Calculated properties

Calculations on SiBC2 (space group P-4m2, #115) with r2SCAN meta-GGA yield a 300 K resistivity of 8-nm-wide square nanowires calculated with the r²SCAN functional of 18.4 μΩ·cm. Calculations on In3S4 (space group Fd-3m, #227) with r2SCAN meta-GGA yield a 300 K resistivity of 8-nm-wide square nanowires calculated with the r²SCAN functional of 165.5 μΩ·cm. Calculations on ZnIn6SbO12 (space group R-3, #148) with r2SCAN meta-GGA yield a 300 K resistivity of 8-nm-wide square nanowires calculated with the r²SCAN functional of 89.3 μΩ·cm. Calculations on ScAlGe (space group Cmcm) with r2SCAN meta-GGA yield a 300 K resistivity of 8-nm-wide square nanowires calculated with the r²SCAN functional of 31.1 μΩ·cm. Calculations on Mg3Au4Zn (space group P4/mmm, #123) with r2SCAN meta-GGA yield a 300 K resistivity of 8-nm-wide square nanowires calculated with the r²SCAN functional of 16.3 μΩ·cm. Calculations on Ni3ZnN (space group Pm-3m, #221) with r2SCAN meta-GGA yield a 300 K resistivity of 8-nm-wide square nanowires calculated with the r²SCAN functional of 75.0 μΩ·cm. Calculations on FeRu3Si4 (space group R-3m) with r2SCAN meta-GGA yield a 300 K resistivity of 8-nm-wide square nanowires calculated with the r²SCAN functional of 27.7 μΩ·cm. Calculations on SrPt2AuB (space group P4mm, #99) with r2SCAN meta-GGA yield a 300 K resistivity of 8-nm-wide square nanowires calculated with the r²SCAN functional of 41.1 μΩ·cm. With r2SCAN meta-GGA, we obtain for DyTaB4 (space group P6/mmm, #191) a 300 K resistivity of 8-nm-wide square nanowires calculated with the r²SCAN functional of 22.4 μΩ·cm. Calculations on Ti2TaC3 (space group P-3m1, #164) with r2SCAN meta-GGA yield a 300 K resistivity of 8-nm-wide square nanowires calculated with the r²SCAN functional of 32.0 μΩ·cm. With r2SCAN meta-GGA, we obtain for ScZr2N3 (space group P-3m1, #164) a 300 K resistivity of 8-nm-wide square nanowires calculated with the r²SCAN functional of 25.5 μΩ·cm. With r2SCAN meta-GGA, we obtain for Ni4Be4P (space group R3m, #160) a 300 K resistivity of 8-nm-wide square nanowires calculated with the r²SCAN functional of 23.5 μΩ·cm.